MoCo2B4 [Immm], (100) surface, 7.6 Å film | r2SCAN (remark: doubtful: it includes the strain energy of another functional's geometry) | surface energy 3.18 J/m²
AuAsTe2 (11-20) surface [P3m1], 4.7 Å thick film | PBE (remark: doubtful: it includes the strain energy of another functional's geometry) | surface energy 0.09 J/m²
SrCaPBr (110) surface [P4/mmm], 9.2 Å thick film | PBE (remark: doubtful: it includes the strain energy of another functional's geometry) | surface energy 0.27 J/m²
baddeleyite-type TaNO (010) surface, 5.1 Å thick film | PET-OMAD-S (machine-learned potential) | surface energy 3.11 J/m²
Ga2NAs [P3m1], (11-20) surface, 3.6 Å film | PBEsol | surface energy 0.18 J/m²
PbSnSSe (11-20) surface [R3m], 8.4 Å thick film | revTPSS (remark: doubtful: it includes the strain energy of another functional's geometry) | surface energy 0.25 J/m²
TiNbRu2 [P4/mmm], (110) surface, 8.6 Å film | PBE (remark: doubtful: it includes the strain energy of another functional's geometry) | surface energy 2.31 J/m²
WMo2 (11-20) surface [P-3m1], 6.7 Å thick film | PBE | surface energy 3.04 J/m²
MgPb [Pmma], (100) surface, 10.7 Å film | PBE (remark: doubtful: it includes the strain energy of another functional's geometry) | surface energy 0.34 J/m²
θ-TaN (11-20) surface, 7.3 Å thick film | rev-vdW-DF2 (remark: doubtful: it includes the strain energy of another functional's geometry) | surface energy 3.52 J/m²
hexagonal close-packed Ir (11-20) surface, 4.1 Å thick film | LDA (remark: doubtful: it includes the strain energy of another functional's geometry) | surface energy 3.56 J/m²
B19 TiPt [Pmma], (100) surface, 9.3 Å film | PBEsol (remark: doubtful: it includes the strain energy of another functional's geometry) | surface energy 2.14 J/m²
omega-phase Ti (10-10) surface, 6.6 Å thick film | MEAM (force field) | surface energy 2.79 J/m² [measured: Ti (phase not stated): mean surface energy = 1.7 J/m² (high temperature, printed temperature unit doubtful)]
YMnAl (100) surface [P4/nmm], 8.4 Å thick film | r2SCAN (remark: doubtful: it includes the strain energy of another functional's geometry) | surface energy 1.44 J/m²
Cd3S2Te (11-20) surface [P-3m1], 4.0 Å thick film | r2SCAN (remark: doubtful: it includes the strain energy of another functional's geometry) | surface energy 0.22 J/m²
simple cubic Ge (001) surface, 10.8 Å thick film | RPBE (remark: doubtful: it includes the strain energy of another functional's geometry) | surface energy 0.30 J/m² [measured: Ge (Fd-3m): surface energy = 1.06 J/m² ({111} implied)]